When Mn2Ni2PdCu (space group I4/mmm) is calculated with MACE-MPA-0 (machine-learned potential), the volume per atom is 13.1 A^3/atom.